CH3OH(ads) → CH3O(ads) + H(ads) on Mo(110) at an O precoverage of 10.7 nm⁻², 1.12 nm² surface supercell; harmonic transition-state theory on RPBE//rev-vdW-DF2 (remark: the layer has a lower arrangement that the search missed); log10 k_fwd (s⁻¹) at 200 °C: 6.0; log10 k_fwd (s⁻¹) at 300 °C: 7.2; log10 k_fwd (s⁻¹) at 400 °C: 8.0
HCOOH* → CHOH* + O* on Ru(0001) precovered with 1.3 cod nm⁻², 1.59 nm² cell, cod: 1,5-cyclooctadiene; harmonic transition-state theory on rev-vdW-DF2 (remark: this method missed its lab check on clean surfaces' barriers); log10 k_fwd (s⁻¹) at 200 °C: 5.9; log10 k_fwd (s⁻¹) at 300 °C: 7.0; log10 k_fwd (s⁻¹) at 400 °C: 7.7
Ir(CH2CHCH2)(CO)3* → Ir(CH2CCH2)(CO)3* + H* on Ir(211) precovered with 7.7 NH/nm², 1.82 nm² surface supercell; harmonic transition-state theory on optB88-vdW//rev-vdW-DF2 (remark: the same calculation in rev-vdW-DF2 missed its lab check on clean surfaces' barriers; an adsorbed state may be short-lived; it may split as it lands; the barrier may be far too high, as the path may not begin at the reactant's lowest pose; may be too fast, as any rise to the separated fragments isn't counted); log10 k_fwd (s⁻¹) at 200 °C: 8.0; log10 k_fwd (s⁻¹) at 300 °C: 8.9; log10 k_fwd (s⁻¹) at 400 °C: 9.5
the reaction HCOOH* → HCOO* + H* on Rh(211) precovered with 1.7 (MeCp) per nm², 1.78 nm² cell; harmonic transition-state theory on rev-vdW-DF2 (remark: this method missed its lab check on clean surfaces' barriers; the layer has a lower arrangement that the search missed); log10 k_fwd (s⁻¹) at 200 °C: 12.0; log10 k_fwd (s⁻¹) at 300 °C: 12.2; log10 k_fwd (s⁻¹) at 400 °C: 12.4; log10 of the reverse rate coefficient in s⁻¹ per surface site at 300 °C, for unit coverages of the reacting species: 3.1